Crystal	Symmetry	System	Theory	Result
PdAl2	Fm-3m	-	HSE12s	calculated energy gap 0.00 eV
LaAlS3	R-3c	-	r2SCAN	average electron effective mass 0.73 mₑ
Zn3SeTe2	C222	+0.75% biaxial strain in the (001) plane	PBE0	calculated direct band gap 1.712 eV
FeIrMnGa	F-43m	-	r²SCAN+rVV10	mean atomic volume 13.4 Å^3/atom